Calculated properties

1. Sc5In2AlN8 in #21, neutral Al(In) defect, 48-atom supercell, elemental reference states: r2SCAN+rVV10 formation energy -2.7 eV
2. YCuO3 in #62, neutral v(O) defect (next to 1 Cu), 40-atom supercell, elemental reference states: r2SCAN formation energy 1.8 eV
3. Na4TiO4 in #2, neutral v(O) defect (site 3 of 4), 36-atom supercell, elemental reference states: PBEsol formation energy 5.6 eV
4. Y2Cu4GaAl3 in #115, neutral Al(Y) defect, 30-atom supercell, elemental reference states: r2SCAN formation energy 3.1 eV
5. InGaAsSb in Pmn21, neutral Ga vacancy, 32-atom cell, from the pure elements: LDA (remark: doubtful: it includes the strain energy of another functional's geometry) formation energy 2.7 eV
6. K4Ta3BiO12 in #229, neutral Ne(i) defect, 40-atom supercell, elemental reference states: r2SCAN formation energy 3.1 eV
7. MgHfPt14 in #123, neutral Hf(Pt) defect (site 1 of 5), 32-atom supercell, elemental reference states: PBEsol formation energy -4.0 eV
8. Zr2Pt3PdSi4 in P-4m2, neutral Pd interstitial, 40-atom cell, from the pure elements: MS1 (remark: doubtful: it includes the strain energy of another functional's geometry) formation energy 2.0 eV
9. MgCu3Zn9 in #2, neutral v(Zn) defect (14-fold site), 26-atom supercell, elemental reference states: r2SCAN formation energy 0.5 eV
10. LuCuAl in #157, neutral Al(Cu) defect (6-fold site), 27-atom supercell, elemental reference states: HSE06 (remark: doubtful: it includes the strain energy of another functional's geometry) formation energy 0.5 eV
11. MgP2 in #33, neutral v(Mg) defect, in the magnesium-rich limit, using a cell of 48 atoms: PBEsol formation energy 3.6 eV
12. Ni3Au2CuSn6 in #162, neutral Au(i) defect, 36-atom supercell, elemental reference states: BEEF-vdW (remark: doubtful: it includes the strain energy of another functional's geometry) formation energy 0.7 eV